At the MACE-MPA-0 (machine-learned potential) level, monoclinic Co3Al4 (C2/m, no. 12) shows a formation energy of -0.2 eV/atom. According to revTPSS, orthorhombic GeSc2Se2Te2 (Imm2, no. 44) (remark: doubtful: it includes the strain energy of another functional's geometry) has a formation energy of -1.0 eV/atom. At the WC level, cubic MgLuLi2 (Fm-3m, no. 225) (remark: doubtful: it includes the strain energy of another functional's geometry) shows a formation energy of 0.1 eV/atom. At the DFT-PBEsol level, CsSrBr3 (Pnma) shows a formation energy of -2.2 eV/atom. At the DFT (r2SCAN) level, tetragonal NaAgPdH4 (I-4m2, no. 119) shows a formation energy of -0.1 eV/atom. According to rev-vdW-DF2, trigonal Mo4Cr4CN7 (P3m1, no. 156) (remark: doubtful: it includes the strain energy of another functional's geometry) has a formation energy of -0.6 eV/atom. At the DFT (r2SCAN) level, monoclinic Ir4Pt2CoNiSi8 (Cm, no. 8) (remark: doubtful: it includes the strain energy of another functional's geometry) shows a formation energy of -0.7 eV/atom. According to PBE+D3(BJ), monoclinic ordered Hf0.5Ti0.5S2 (P2/m, no. 10) has a formation energy of -1.5 eV/atom. At the DFT-PBE level, hexagonal Ti2Nb3N5 (P-6m2, no. 187) (remark: doubtful: it includes the strain energy of another functional's geometry) shows a formation energy of -1.2 eV/atom. At the PET-MAD-S 1.6 (machine-learned potential) level, triclinic Al4B2P5N (P1, no. 1) shows a formation energy of -0.6 eV/atom. At the DFT (LDA) level, monoclinic ScInAlN3 (Cm, no. 8) (remark: doubtful: it includes the strain energy of another functional's geometry) shows a formation energy of -1.2 eV/atom. At the DFT-PBE level, rhombohedral Lu3ScGa2Al2O12 (R3, no. 146) shows a formation energy of -2.9 eV/atom. According to optB88-vdW, cubic RuGe (Pm-3m, no. 221) (remark: doubtful: it includes the strain energy of another functional's geometry) has a formation energy of -0.1 eV/atom. According to PET-OMat-S (machine-learned potential), monoclinic AlBN2 (Cm, no. 8) has a formation energy of -1.2 eV/atom. According to rev-vdW-DF2, monoclinic PbGe3SSe3 (Pm, no. 6) has a formation energy of -0.3 eV/atom. At the SevenNet-0+D3(BJ) (machine-learned potential) level, monoclinic Sb2AsPO8 (Pm, no. 6) shows a formation energy of -1.6 eV/atom.